- LuNaPoTe (R3m), superlattice with a 1 + 1 repeat: DFT (PBEsol) harmonic mean of the directional hole effective masses 0.228 mₑ, G<sub>VRH</sub> 19.26 GPa, isotropic Young's modulus in the Voigt–Reuss–Hill (VRH) scheme 47.96 GPa, frequency of the highest optical mode at Γ in the computed cell 152.8 1/cm, ν<sub>H</sub> 0.245, longitudinal sound speed in the polycrystalline material 2.816 km/s
- Al<sub>5</sub>P<sub>2</sub>AsBi<sub>2</sub> (I-4m2): PET-MAD-S 1.6 (machine-learned potential) formation energy per atom -0.3 eV/atom
- V<sub>2</sub>CdMgO<sub>7</sub> (C2): DFT (r2SCAN) G<sub>VRH</sub> 30.92 GPa, isotropic Young's modulus in the Voigt–Reuss–Hill (VRH) scheme 84.02 GPa, frequency of the highest optical mode at Γ in the computed cell 934.7 1/cm, formation energy referenced to the C2/m phases of Cd<sub>2</sub>V<sub>2</sub>O<sub>7</sub> and Mg<sub>2</sub>V<sub>2</sub>O<sub>7</sub> 0.932 meV per atom, ν<sub>H</sub> 0.359, longitudinal sound speed in the polycrystalline material 5.884 km/s
- Al<sub>4</sub>Ga<sub>3</sub>ZnLa<sub>2</sub> (P-4m2): r²SCAN+SOC formation energy per atom -0.5 eV/atom
- Al<sub>9</sub>MoNb<sub>2</sub> (Fmmm): hybrid DFT (HSE06) (remark: doubtful: the cell and its end members may not have kept one structure) formation energy referenced to the I4/mmm phases of NbAl<sub>3</sub> and MoAl<sub>3</sub> -7.118 meV per atom
- B8 BaO, uniaxially strained by -1.2% along [1-100]: hybrid DFT (HSE06) computed VBM–CBM gap 3.8 eV [experimental value: unstrained BaO (Fm-3m): band gap 3.9 eV]
- MoHfGe (Pnma), uniaxial ε_[010] = +1.5%, ε<sub>⊥</sub> = 0: DFT (r2SCAN) min. optical phonon freq. at Γ (imag. as negative) 84.84 1/cm
- Ca3BeN2O (P4/mmm): DFT (PBEsol) isotropically averaged refractive index n(λ → ∞) 2.269
- MgAg2Sn (P4/mmm): DFT (r2SCAN) D(E) averaged from about 0.2 eV below to about 0.2 eV above E<sub>F</sub> 0.302 states/eV per atom, direction-averaged ω<sub>p</sub> 7.722 eV, Drude ħω_p (ab-plane component) 7.507 eV, c-axis Drude plasma frequency 8.136 eV, direction-averaged ρλ 10.70 10⁻¹⁶ Ω m², bulk resistivity × MFP, basal plane 11.10 10⁻¹⁶ Ω m²
- Cu2ZnGeTe2S2 (Fmm2): DFT (r2SCAN) mean atomic volume 23 Å³/atom
- InCuNiRh (F-43m): DFT (PBEsol) C44 93.07 GPa, ν<sub>H</sub> 0.370
- MgCd3TeS3 (Cm): DFT (PBEsol) longitudinal sound speed in the polycrystalline material 4.039 km/s, speed of sound (shear waves, polycrystal) 1.872 km/s, elastic Debye temperature θ<sub>D</sub> 211.1 K
- NbCoNiSi2 (I-4m2): DFT (PBEsol) C13 154.0 GPa, C33 367.5 GPa, C44 99.07 GPa, largest local magnetic moment (spin contribution) 0.153 μB, ν<sub>H</sub> 0.298, longitudinal sound speed in the polycrystalline material 7.029 km/s
- Al<sub>3</sub>In<sub>2</sub>PAs<sub>4</sub> (I-4m2), shear strain of +1.2% between the [001] and [100] directions: DFT (PBEsol) strain energy per atom 0.483 meV per atom, τ 0.532 GPa
- Pt<sub>4</sub>Fe (C2/m): EAM (force field) mean atomic volume 14 Å³/atom
- TiZn2Ge (P4/mmm), on the lattice of HfZn2Ge: r²SCAN+SOC D(E) averaged from about 0.2 eV below to about 0.2 eV above E<sub>F</sub> 0.357 states/eV per atom, average Fermi velocity 5.859 10⁵ m/s